Computed values

compound & system & method & remark & result \\
\hline
clean (2×2)-reconstructed GaAs(111)B surface & reaction PH3(g) → PH2* + H* (dissociative adsorption) at two atoms of one trimer (bare As and bare As), 1.66 nm² simulation cell & transition-state theory on r2SCAN+rVV10 & this method missed its lab check on barriers & log10 of the rate in s⁻¹ per unoccupied site for gas-phase reactant at 1 Torr crossing the barrier at 400 °C -7.3; log10 of the rate in s⁻¹ per unoccupied site for gas-phase reactant at 1 Torr crossing the barrier at 550 °C -5.3; log10 of the rate in s⁻¹ per unoccupied site for gas-phase reactant at 1 Torr crossing the barrier at 700 °C -4.0; log10 of the surface reaction rate constant in s⁻¹, starting from the adsorbed state, at 400 °C 0.6 \\
a-InGaZnO (In:Ga:Zn = 1:3:6) & O atom (bonded to 2 In and 1 Zn; 3.02 Å from the defect) at an O vacancy (charge 0; the missing O was bonded to 2 In, 1 Ga and 1 Zn; nearest metals Zn at 1.8 Å, In at 1.8 Å, Ga at 2.3 Å, In at 2.6 Å and Zn at 3.3 Å) & HSE06 on r2SCAN geometries & such values missed their lab check; a learned potential made the glass; it may ionize in a larger cell & ¹⁷O quadrupolar coupling constant C_Q 3.38 MHz \\